With DD-PBE0 on r2SCAN geometries, we obtain for interstitial Rh in amorphous Ta2O5 (net charge +2, Fermi energy at midgap, cell average over ground-state sites) (remark: not checked against measurements; a learned potential made the glass) a solution energy (against a free Rh atom) of -3.94 eV.

With HSE06 ΔSCF on r2SCAN+rVV10 geometries, we obtain for a C atom (in C9H17N2Zr; bonded to H, 2 C and Zr; one of 5 alike) of the adsorbed product of the step O-H* + ZrCp(NMe2)3 → O-Zr(C5H5)(NMe2)2* + HNMe2 on germanium (100) surface (2×1) whose dimers each carry one hydrogen atom and one OH group, with all the groups on the same side of the row (θ = 0.78 nm⁻²) (remark: its lab check passed, but had no case like this; the product may have lower forms) a core-level C 1s binding energy (from the vacuum level of the adsorbate-free surface, calibrated to one measured line) of 289.48 eV.

With r²SCAN, we obtain for an O atom (bonded to 2 Ga and 1 Zn; 3.91 Å from the defect) at interstitial H (charge +1; as a hydroxyl; nearest metals Ga at 2.3 Å, Ga at 2.4 Å, Ga at 2.7 Å, Ga at 3.0 Å and Ga at 3.0 Å) in amorphous In-Ga-Zn oxide (In:Ga:Zn = 1:4:1) (remark: not checked against measurements; a learned potential made the glass; without the cell's charged background, about 0.2 eV higher per unit of positive charge; with the core hole its sign may differ) an initial-state O 1s binding-energy shift (relative to its element's mean in the defect-free film) of -0.45 eV and an initial-state O 1s binding-energy shift (relative to the same atom without the defect) of 0.09 eV.

With optB88-vdW//rev-vdW-DF2, we obtain for the reaction CoCp2* → Co(cyclo[CCHCHCHCH])(Cp)* + H* on Co/Si-terminated CoSi(100) precovered with 1.9 (Cp) per nm² (supercell area of 1.56 nm²) (remark: the same calculation in rev-vdW-DF2 missed its lab check on clean surfaces' barriers) an activation barrier from the adsorbed reactant of 0.25 eV and an energy of the transition state less that on the clean surface, both relative to the gas of -0.05 eV.

With RPBE//rev-vdW-DF2, we obtain for the reaction Al(CH3CH(CH2)CH3)(Cp)* → Al(Cp)* + CH3CH(CH2)CH3* on Al-terminated NiAl(100) (remark: this method puts whole depositions too far uphill; an adsorbate's ring lies on the surface, and has nearly left its metal) a reaction energy (each species adsorbed separately) of -0.19 eV.

Calculations on a single indium adatom supported on monolayer SnS2 in the 1T phase with r2SCAN+rVV10 (remark: this method missed its lab check on metal adatoms; may depend on the cell and k-mesh) yield an adsorption energy from the free atom (negative if bound) of -2.363 eV.

With RPBE//rev-vdW-DF2, we obtain for the surface reaction CH3OH_ads → CH3O_ads + H_ads on Mo(110) with 8.9 × 10¹⁴ cm⁻² of preadsorbed Cl (supercell area of 1.12 nm²) (remark: the reactant is unbound in this method, so this means little) an activation barrier from the adsorbed reactant of 1.56 eV.

Calculations on Sc substituting for Hf neighboring Si substituting for Hf in ferroelectric orthorhombic hafnium oxide (charge 0, spin 1/2, about C1 symmetry, nucleus: Hf with 7 O at 2.05 to 2.37 Å, 3.57 Å from the atom with the most spin) with HSE (remark: a lower, rearranged state exists; the electron may be partly the host's own) yield a net spin on the atom (in its Voronoi cell) of -0.001 electrons and a net d spin on the atom (in its PAW sphere) of -0.001 electrons.

With rev-vdW-DF2, we obtain for the band of the Si-H stretch of SiH bonded to three Si (one mode per cell) at the reacting site after the step SnH4(g) → SnH3* + H* (at neighbouring atoms of two dimers in one row (bare Si and bare Ge)) on clean Si(001)-2×1 (2.4 nm² cell) (remark: the product may have lower forms) a harmonic wavenumber of 2088 cm-1.

Calculations on gaseous Hf(NMe2)3(OSiH3)⁺ (doublet, cation of: tris(dimethylamido)(siloxo)hafnium) with ωB97X-D3(BJ) yield a Hirshfeld charge on the Hf atom of 0.82 e, a least positive Hirshfeld charge on one dimethylamido ligand of -0.03 e, a most positive Hirshfeld charge on one dimethylamido ligand of 0.41 e, a Hirshfeld charge on the siloxo ligand of -0.21 e, a Hirshfeld spin population on the Hf atom of -0.01 and a lowest Hirshfeld spin population on one dimethylamido ligand of 0.03.

Calculations on an O vacancy (charge +1; the missing O was bonded to 2 Ga and 1 Zn; nearest metals Ga at 1.8 Å, Zn at 1.9 Å, Ga at 2.2 Å, Ga at 2.7 Å and Zn at 3.3 Å) in amorphous gallium-zinc oxide (2:1 Ga:Zn) with HSE (remark: not checked against measurements; a learned potential made the glass) yield an energy relative to the mean of the two neighbouring charge states (positive if this form is never stable) of 0.27 eV.

With optB88-vdW//rev-vdW-DF2, we obtain for Si2H6 adsorbed on silicon-terminated IrSi(011) (lattice axes b < a < c) with a precoverage of 8.9 Cl per nm² (supercell area of 1.57 nm²) (remark: the same calculation in rev-vdW-DF2 missed its lab check on clean surfaces) an adsorption energy (negative if bound) of -0.43 eV.